First-principles data

At the DFT-r2SCAN level, Ar at the Σ11 (332)[1-10] symmetric tilt grain boundary in bcc Mo (substituting on the most open Mo site, one solute atom per 0.93 nm²) (remark: this method missed its lab check) shows an energy change on moving the solute from a substitutional site in bulk Mo to the segregation site of -1.92 eV.

According to DFT-PBEsol, Bi segregated to the coincidence interface between Mo(110) and TiN(001) (solute coverage 1 atom per 0.84 nm², 12:10 coincidence cell, 26.2° rotation, TiN strained -1.9% and -4.1%) (remark: not checked against measurements; an idealized interface, with no sites tried inside the TiN) has a solute segregation energy to the lowest-energy site from a substitutional site in bulk Mo (negative if bound) of -1.26 eV.